Computed values

We ran r2SCAN+D3(BJ)-ATM on anti-Ruddlesden–Popper Ca4Bi2O (+3% shear strain between [100] and [001]) and found that its ε(0) is 25.9.
When AlPS3Se (P1, #1) (+1.6% biaxial strain in the (001) plane, other dimensions held) is calculated with DFT-r2SCAN, the ε(0) is 7.1.
We ran DFT-PBEsol on YCuOS (P4/nmm, #129) and found that its ε(0) is 20.8.
When MgAl2SeS3 (Cm, #8) is calculated with DFT-r2SCAN, the ε(0) is 7.0.